DFT results

crystal, symmetry, functional, formation energy [eV/atom]
monoclinic Cs6H2Br3Cl, C2/m, r2SCAN+rVV10, -1.48